HSE06-D3(BJ)//r²SCAN+rVV10 with a ωB97M-V cluster correction gives the etch step (*O)SiF3 + HF(g) + NH3(g) → *OH + NH3(g) + SiF4(g) (HF breaking the last Si-O back bond, with NH3 as the proton's relay) on (101)-oriented α-cristobalite SiO2 with 4.9 single surface silanol groups per square nanometer (cell area 1.63 nm²) (remark: r2SCAN+rVV10 missed its lab check on barriers; a barrierless path may exist; a higher saddle may lie on the way; a lower path may exist; a proton is already shared or passed in the adsorbed state; the saddle covers only a later part of the step) an Ea (from the adsorbed state) of 0.76 eV and an effective activation energy Ea,eff (largest rise from any state to any subsequent state, desorption included) of 1.84 eV. ωB97M-V//r²SCAN+rVV10 gives the reaction Ge-H* + ZnEt2 → Ge-Et* + ZnHEt (ligand's swap with surface hydrogen) on Ge(100)-(2×1) with H-Ge-Ge-H surface dimers (1.28 nm² supercell) (remark: not checked against measurements) an Ea from the adsorbed state of 1.68 eV, an energy of the transition state above the separated reactants of 1.07 eV, a reverse reaction barrier relative to the adsorbed product state of 1.84 eV and an Ea,overall incl. desorption (largest energy increase from any state to a later one) of 1.68 eV.